Within r2SCAN+rVV10, the band of the O-H stretch of weakly hydrogen-bonded OH bonded to Si (the lower in wavenumber of 2 such; one mode per cell) at the reacting site after the step O-SiMe3* + [AlMe2(OiPr)]2 → O-Al2Me3(OiPr)2* + SiMe4 (earlier: SiMe3(NMe2) binds at O-H and loses NMe2 as HNMe2) on α-cristobalite SiO2(101) surface with 4.9 single silanol groups per nm² (slab model with a cell area of 1.6 nm²) (remark: such values missed their lab check in r2SCAN+rVV10; the product may have lower forms) is found to have a harmonic wavenumber of 3712 1/cm and a harmonic wavenumber with deuterium substituted for hydrogen of 2703 1/cm.